DFT results

We ran DD-PBE0 on HSE06 geometries on the Sn_{Hf}-Zr_{Hf} complex in monoclinic HfO2 (No. 14) (charge -1, spin 1/2, about C1 symmetry, nucleus: Hf with 7 O at 2.06 to 2.23 Å, 4.0 Å from the atom with the most spin) (remark: this charge is never the stable one) and found that its integrated spin magnetization in the atom's Voronoi volume is 0.008 electrons. When the etch step (*Ge)2(*GeH)Ge(CH3) + HCl(g) → (*Ge)2GeCl(CH3) + *GeH2 (HCl breaking the Ge-Ge dimer bond) on H/Ge(100)-(2×1) with H-Ge-Ge-H dimers (periodic slab with a lateral area of 1.28 nm²) is calculated with rev-vdW-DF2//r2SCAN+rVV10 (remark: not checked against measurements), the adsorption energy of the pre-reaction complex (negative if exothermic) is -0.17 eV and the product energy relative to the separated reactants is -0.37 eV. When an In atom (neighbours O at 2.06, 2.13, 2.16, 2.17 and 2.25 Å; nearest metal Zn at 3.05 Å; 5.23 Å from the defect) at an O vacancy holding one H (charge 0; as H on metal; the missing O was bonded to 2 Ga and 1 Zn; nearest metals Ga at 1.7 Å, Zn at 1.9 Å, Ga at 2.3 Å, Zn at 3.0 Å and In at 3.4 Å) in amorphous multicomponent oxide with In, Ga and Zn cations in a mole ratio of 2:1:2 is calculated with r²SCAN (remark: not checked against measurements; a learned potential made the glass; it may ionize in a larger cell; this method's Ga and In couplings were 30 to 70% too small in two measured radicals; the isotropic part lacks core polarization; this form is never the stable one in HSE06), the isotropic part of the ¹¹⁵In hyperfine tensor is 199 MHz, the ¹¹⁵In hyperfine interaction along the principal axis of weakest coupling is 198 MHz, the A_mid(¹¹⁵In) (hyperfine principal value of intermediate magnitude) is 198 MHz and the ¹¹⁵In hyperfine coupling tensor principal component (largest in magnitude) is 200 MHz. When the H_{i} defect in cubic O3Sc2 (net magnetization 0 μB (q = +1), 1 μB (q = 0)) is calculated with r²SCAN (remark: one charge is never the lowest (negative U); from an extrapolated curve; such values missed their lab check), the reorganisation energy λ for q = 0, starting at the q = +1 equilibrium geometry is 3.18 eV. We ran r2SCAN with semicore states on a Zn atom (bonded to 5 O at 1.94 to 2.16 Å) in amorphous multicomponent oxide with In, Ga and Zn cations in a mole ratio of 2:1:3 (defect-free quenched configuration #6) (remark: such values missed their lab check; a learned potential made the glass) and found that its nuclear quadrupole coupling constant C_Q of ⁶⁷Zn is -15.6 MHz. We ran LDA on layered hexagonal (held flat) AlN with Ca on 8.33% of the cation sites and Zr on 8.33% of the cation sites (clamped to the wurtzite phase's (0001) plane at -3% biaxial strain, one quasi-random Al40Ca4Zr4N48 cell) (remark: not checked against measurements) and found that its lattice parameter a is 3.093 Å and its c lattice parameter is 4.740 Å. When the aqueous oxidation of the Ge-H bond of GeH2(SiH3)-H (a SiGe cluster model) by peracetic acid with HF (extra explicit H2O: 3, etchant: 1 M and preassociated, oxidation: single-step) is calculated with ωB97M-V/C-PCM//B3LYP-D4 (remark: this method missed its lab check; B3LYP-D4 and ωB97M-V disagree, so the saddle may be misplaced; probably too high, as this functional overestimates saddles with a long O-O bond; ωB97M-V's barriers for Ge and SiGe are far above those from measured etch rates), the overall free-energy barrier ΔG‡ (25 °C, largest climb from the reactants or any earlier minimum) is 136.1 kJ/mol and the log10 of the pseudo-first-order Eyring rate constant per bond in s⁻¹ at 25 °C and 1 mol/L preassociated etchant is -11.0. We ran ωB97M-V//r2SCAN+rVV10 on the ligand transfer F* + Al(CH3)2(OCH3) → OCH3* + AlF(CH3)2, which hands OCH3 to a top Li atom (originally bonded to 5 F) on LiF(100) surface (lateral cell area of 1.18 nm²) (remark: not checked against measurements) and found that its adsorption energy of the unreacted molecule (negative = exothermic) is -1.49 eV, its reaction energy from the separated reactants to the separated products is 0.41 eV, its energy of the adsorbed product state with respect to the separated reactants is -0.93 eV and its reaction energy of the product desorption step is 1.35 eV.